DFT results

r²SCAN predicts that a Si vacancy near the interface of SiO2 on the polar faces of 4H-SiC (model 3) (3.2 Å into the 4H-SiC from interface 1, the Si face, (0001), of 4H-SiC against SiO2, at a site bonded to 4 C) (remark: one site in one model; shallow levels aren't counted; the defect moves or rebonds away from this site) has an equilibrium charge state for EF = E_VBM of 4H-SiC of 2 e and a q(EF = EC), 4H-SiC of -3 e.